Simulation summary

monoclinic hafnium oxide (space group P2₁/c, #14), Niᵢ center, charge +3, spin 1/2, about C1 symmetry, nucleus: O with 4 Hf at 2.15 to 2.34 Å and 1 Ni at 2.42 Å, 2.42 Å from the atom with the most spin / r2SCAN on HSE06 geometries (remark: in a test radical the isotropic part was over 25% off the all-electron value) / isotropic ¹⁷O hyperfine coupling a -36.0 MHz / axial ¹⁷O hyperfine coupling b (A∥ = a + 2b) -19.8 MHz